isolated Cu adatom on Ta(110) whose top layer contains Zr at a fraction of 1/4 / r2SCAN+rVV10 (remark: the slab's magnetism may be an artefact; the added element's arrangement is assumed) / nearest-neighbor Ta distance at the lowest-energy site 2.60 Å / adsorption height at the most stable site, measured from the clean surface's topmost atom 1.60 Å / q_Bader at the most stable adsorption site -0.55 e / adatom local spin magnetic moment, magnitude, by Hirshfeld analysis at the energetically most favorable site 0.00 μB